{"compound": "NiAlO2", "space_group": "C2/m", "system": "u: 5.0, double counting: following, bands: pbesol, kelvin: 600", "method": "PBEsol+DMFT at 600 K with U = 5 eV", "percentage of magnetic-ion-derived states at the poorer edge of the DMFT gap Eg, reported as 0 if Eg is zero or set by a wide band [%]": 0.00}
{"compound": "Fe1 La2 O6 Rh1", "space_group": "P2_1/c", "method": "r2SCAN+U", "bulk modulus [GPa]": 182}
{"compound": "Mg1 O2 V1(1 0 1) surface", "space_group": "P2/c", "method": "r2SCAN meta-GGA", "ionization potential (IP) [eV]": 1.84}
{"compound": "Bi6 Na1 Zn1", "space_group": "R-3", "method": "r2SCAN meta-GGA", "ΔHf [eV atom⁻¹]": 0.02}
{"compound": "Co1 Si1 Zn2", "space_group": "P4/nmm", "method": "r2SCAN meta-GGA", "net magnetization [μ_B/atom]": 0.00}
{"compound": "Be1 Mg1 Se2", "space_group": "I-42d", "method": "r2SCANh", "net magnetization [μ_B/atom]": 0.00}
{"compound": "MgScSbO5", "space_group": "P21/c", "method": "r2SCAN+rVV10", "ΔHf [eV atom⁻¹]": -2.73}
{"compound": "F1 Li1 Ni1 O1(1 2 0) surface", "space_group": "Pmc2_1", "method": "r2SCAN+U", "surface formation energy [J/m^2]": 0.59}
{"compound": "As2 O5 Zr1", "space_group": "P2/c", "method": "r2SCAN+rVV10", "volume per atom [A^3/atom]": 14.0}
{"compound": "Cu1 Fe1 In1 O4", "space_group": "P2/m", "method": "r2SCAN+U", "crystal density [g/cm3]": 6.05, "energy relative to competing phases [meV per atom]": 33}
{"compound": "BiMnF6", "space_group": "C2/m", "method": "r2SCAN+U+rVV10", "calculated direct band gap [eV]": 1.84}
{"compound": "Se2 V1", "space_group": "Pnnm", "method": "r2SCAN+D4", "volume per atom [A^3/atom]": 20.4}